formula & symmetry & theory & result \\
\hline
AgSn2 & I4/mmm & r2SCAN meta-GGA & V_zz at the Ag nucleus 0.34 ×10²¹ V/m²; η_Q(Ag) 0.00; V_zz at the Sn nucleus 1.66 ×10²¹ V/m²; η_Q(Sn) 0.00 \\
BaTiGe2O7 & C2 & r2SCAN meta-GGA & modulus of rigidity (G) 54.1 GPa; tensile modulus 138 GPa; Poisson's ratio 0.28; crystallographic density D_x 4.99 g/cm3; bulk modulus under hydrostatic loading 98.3 GPa; universal anisotropy index (5G_V/G_R + K_V/K_R − 6) 1.3 \\
cobalt titanium niobium oxide CoTiNbO6 & P4_2nm & r2SCAN+U & V_zz at the Co nucleus -2.78 ×10²¹ V/m²; η_Q(Co) 0.76; magnitude of C_Q(Co) 28.2 MHz; highest-frequency Co NQR line 5.67 MHz; V_zz at the Ti nucleus 1.89 ×10²¹ V/m²; η_Q(Ti) 0.93 \\
Cs2NiGeBr6 & Fm-3m & r2SCAN+U+rVV10 & formation energy from the elements -1.22 eV per atom \\
disilicon dinitride oxide & Cmc2_1 & r2SCAN meta-GGA & mean Bader atomic volume of silicon 3.0 Å³; mean Bader atomic volume of oxygen 17.9 Å³; mean Bader atomic volume of nitrogen 17.5 Å³ \\
intermetallic Fr4BeBi2 & R-3m & r2SCAN+rVV10 shifted to the HSE06 gap & refractive index in the long-wavelength limit 2.49; electronic contribution to the dielectric constant 6.21; n at 589 nm 3.24; Δn (long-wavelength limit) 0.252; birefringence Δn at 589 nm 0.888; direct absorption onset at α = 1 μm⁻¹ 1.65 eV \\
Tl2CuPSe4 & I-4 & r2SCAN+rVV10 & effective mass of holes in the a–b plane 0.48 m_0; effective mass of holes in the c direction 4.7 m_0 \\
Cs3NaIn2Br6 & C2/m & r2SCAN+rVV10 & magnitude of C_Q(In) 31.3 MHz; highest-frequency In NQR line 5.20 MHz \\
intermetallic Sr2LaIn3 & Cmmm & r2SCAN meta-GGA & mean Bader atomic volume of strontium 21.6 Å³; mean Bader atomic volume of lanthanum 27.2 Å³; mean Bader atomic volume of indium 41.6 Å³ \\
intermetallic Sc2RhGa & Fm-3m & r2SCAN meta-GGA & wavelength at the reflectance minimum 560 nm; dip reflectance 26 % \\
CaAg2P4O12 & P4/nbm & r2SCAN meta-GGA & r²SCAN energy gap without spin-orbit interaction 3.20 eV \\
strontium gadolinium oxide Sr2GdO4 & Pbam & r2SCAN meta-GGA & net magnetization 0.86 Bohr magnetons per atom \\
intermetallic Fe2Ni8Al & C2/m & r2SCAN meta-GGA & net magnetization 0.94 Bohr magnetons per atom \\
KAgHfS3 & P21/m & r2SCAN meta-GGA & band center ε_3p − E_VBM of occupied S states -2.76 eV \\
titanium silicide Ti3Si2 & P4/mbm & r2SCAN meta-GGA & interband part of Im ε(ω) at a photon energy of 3 eV 15; interband part of Im ε(ω) at a photon energy of 5 eV 9.1 \\
francium uranium bromide Fr3UBr6 & P2_1/c & r2SCAN+U & net magnetization 0.30 Bohr magnetons per atom \\